{"formula": "WMoSe4", "sg": "P-6m2", "xc": "r²SCAN+D4, averaged at 300 K", "mean hole mass [mₑ]": 0.93}
{"formula": "BaCa2H6", "sg": "P-62m", "xc": "r²SCAN, averaged at 300 K", "mean hole mass [mₑ]": 2.06}
{"formula": "MnGe3Te4", "sg": "R3m", "xc": "r²SCAN+rVV10, averaged at 300 K", "mean hole mass [mₑ]": 0.20}
{"formula": "PbLaSbO6", "sg": "P312", "xc": "a calculation of effective masses (r²SCAN on HSE06's structure, without spin-orbit coupling)", "mean hole mass [mₑ]": 4.82, "density-of-states mass of the electrons [mₑ]": 0.52, "electron mass in the lightest direction [mₑ]": 0.50, "electron mass in the heaviest direction [mₑ]": 0.63, "electrons' distance to the next band at their edge [eV]": 2.35, "density-of-states mass of the holes [mₑ]": 13.28}
{"formula": "Tl2Sn2S3", "sg": "C2/c", "xc": "r²SCAN+rVV10, averaged at 300 K", "mean hole mass [mₑ]": 0.77}
{"formula": "MgSb2Se4", "sg": "Fd-3m", "xc": "r²SCAN+rVV10, averaged at 300 K", "mean hole mass [mₑ]": 0.65}
{"formula": "KBiS2", "sg": "C2/c", "xc": "r²SCAN+rVV10, averaged at 300 K", "mean hole mass [mₑ]": 1.25}
{"formula": "BiI2Cl", "sg": "Immm", "xc": "r²SCAN+D4, averaged at 300 K", "mean hole mass [mₑ]": 1.39}
{"formula": "Cs2PdI4Br2", "sg": "Imm2", "xc": "r²SCAN+rVV10, averaged at 300 K", "mean hole mass [mₑ]": 1.333}
{"formula": "Li4FeSb2", "sg": "P4222", "xc": "r²SCAN, averaged at 300 K", "mean hole mass [mₑ]": 0.42}
{"formula": "CuSi2P3", "sg": "Cmc21", "xc": "r²SCAN+rVV10, averaged at 300 K", "mean hole mass [mₑ]": 0.68}
{"formula": "KInTe2", "sg": "I4/mcm", "xc": "r²SCAN+rVV10, averaged at 300 K", "mean hole mass [mₑ]": 0.69}
{"formula": "SrHfN2", "sg": "P63/mmc", "xc": "r²SCAN+rVV10, averaged at 300 K", "mean hole mass [mₑ]": 0.76}
{"formula": "In4V2O7", "sg": "P-3m1", "xc": "r²SCAN+rVV10, averaged at 300 K", "mean hole mass [mₑ]": 0.20}
{"formula": "WMo2Se6", "sg": "P3m1", "xc": "r²SCAN+D4, averaged at 300 K", "mean hole mass [mₑ]": 1.08}
{"formula": "RbFeSe2", "sg": "Immm", "xc": "r²SCAN+rVV10, averaged at 300 K", "mean hole mass [mₑ]": 0.88}
{"formula": "BaPb3S4", "sg": "I4/mmm", "xc": "r²SCAN+rVV10, averaged at 300 K", "mean hole mass [mₑ]": 0.20}
{"formula": "MgIn2S4", "sg": "I-4", "xc": "r²SCAN, averaged at 300 K", "mean hole mass [mₑ]": 1.53}
{"formula": "CsKO", "sg": "C2/m", "xc": "r²SCAN, averaged at 300 K", "mean hole mass [mₑ]": 7.57}
{"formula": "NaCdP", "sg": "Pnma", "xc": "a calculation of effective masses (r²SCAN on HSE06+D3's structure, without spin-orbit coupling)", "mean hole mass [mₑ]": 0.65, "density-of-states mass of the electrons [mₑ]": 0.10, "electron mass in the lightest direction [mₑ]": 0.10, "electron mass in the heaviest direction [mₑ]": 0.13, "electrons' distance to the next band at their edge [eV]": 0.28, "density-of-states mass of the holes [mₑ]": 1.10}
{"formula": "Ba4HgCdAs4", "sg": "Cm", "xc": "r²SCAN, averaged at 300 K", "mean hole mass [mₑ]": 0.45}
{"formula": "SnIBr", "sg": "Imma", "xc": "r²SCAN+rVV10, averaged at 300 K", "mean hole mass [mₑ]": 0.18}
{"formula": "Ba2CaMoO6", "sg": "Fm-3m", "xc": "a calculation of effective masses (r²SCAN on HSE06's structure, without spin-orbit coupling)", "mean hole mass [mₑ]": 2.52, "density-of-states mass of the electrons [mₑ]": 2.22, "electron mass in the lightest direction [mₑ]": 0.93, "electron mass in the heaviest direction [mₑ]": 0.93, "electrons' distance to the next band at their edge [eV]": 1.12, "density-of-states mass of the holes [mₑ]": 8.07}
{"formula": "Sb4Br3", "sg": "P-3", "xc": "r²SCAN+D4, averaged at 300 K", "mean hole mass [mₑ]": 0.55}